DFT results

BEEF-vdW run on ZnPtSr2 [P21/m], (010) face, 6.6 Å thin film finished: theoretical band gap = 0.00 eV
DFT (PBEsol) run on LaPtAuGa2 [P4/nmm] finished: theoretical band gap = 0.00 eV
hybrid DFT (HSE06) run on PdPtLa2P2 [Amm2] finished: theoretical band gap = 0.00 eV
DFT (r2SCAN) run on Co2RuGeSi2 [P4mm] finished: theoretical band gap = 0.00 eV
hybrid DFT (HSE06) run on KRhF6 [R-3m], (11-20) surface, 11.3 Å film finished: theoretical band gap = 1.60 eV
DFT (LDA) run on Pt2LaB2C [I4/mmm] finished: theoretical band gap = 0.00 eV [expt.: band gap = 0 eV (LuNi2B2C type, a metal, no gap)]
GW (G0W0 from r²SCAN) run on Cu2I4BrCl [Pm] finished: theoretical band gap = 1.20 eV
rev-vdW-DF2 run on PbGe3Se6 [Pm] finished: theoretical band gap = 0.00 eV